First-principles data

Formula  Symmetry  Theory  Remark  Result
V5B2Sb  No. 140  r2SCAN  -  nearest-neighbour spacing d(B–B) 1.96 angstrom; nearest-neighbour bond length d(V–B) 2.22 angstrom; nearest-neighbour bond length d(V–Sb) 2.61 angstrom
Fe2Se3S  Pm  r2SCAN  -  dE_g/dP 5.2 meV/GPa; calculated band-gap deformation potential dE_g/d ln V -0.68 eV; calculated logarithmic volume derivative of the minimum direct bandgap -1.85 eV; bulk modulus B 131 GPa
Cs2ZrGe3O9  No. 176  r2SCAN  -  ab-plane effective electron mass 0.55 m0; electron effective mass along the c axis 0.40 m0
TlAuBr2Cl2  C2/c  r2SCAN+rVV10  -  average electron effective mass 5.00 m0
Li2TlVSe4  No. 121  r2SCAN+rVV10  -  selenium 4p band centre (filled states only, valence band top at zero) -2.17 eV
Ti4AlSb  No. 12  r2SCAN  -  atomic volume 17.3 Å³/atom
CsAlSi3O8  No. 2  r2SCAN  -  hole mass along an axis tilted 13° from [111] 9.4 m0; hole mass along an axis tilted 13° from [1−1−1] 18 m0; hole mass along an axis tilted 15° from [01−1] 46 m0
Li5Pd6Sn  No. 65  r2SCAN  -  N(EF) with SOC 0.22 per eV per atom
Sc2TaAl9  No. 123  r2SCAN  -  main component Vzz of the EFG tensor at Sc 0.74 ×10²¹ V/m²; asymmetry parameter η of the Sc EFG tensor 0.00; magnitude of the Sc quadrupole coupling constant 3.94 MHz; Sc NQR frequency ν_NQR (highest line) 0.845 MHz; main component Vzz of the EFG tensor at Ta -7.76 ×10²¹ V/m²; asymmetry parameter η of the Ta EFG tensor 0.00
CeScO2Se  No. 99  r2SCAN shifted to the HSE06 gap  -  long-wavelength refractive index 2.06; high-frequency relative permittivity 4.24; 589 nm refractive index 2.11; birefringence in the long-wavelength limit 0.014; optical birefringence at 589 nm 0.016; Abbe number 31
Y5Pd2In4  Pbam  r2SCAN  -  PDOS(EF) of yttrium 4d orbitals per eV per atom of Y 0.80; PDOS(EF) of palladium 4d orbitals per eV per atom of Pd 0.11; PDOS(EF) of indium 5s orbitals per eV per atom of In 0.029; PDOS(EF) of indium 5p orbitals per eV per atom of In 0.36
Pd4PtIn5  No. 123  r2SCAN  metallic, and in good metals electrons carry most of the heat  K/μ 4.35; speed of longitudinal sound waves 4.00 km s⁻¹; shear-wave speed cs 1.68 km s⁻¹; average sound velocity 1.90 km s⁻¹; θ_Debye 217 K; minimum lattice thermal conductivity κ_min 0.61 W/mK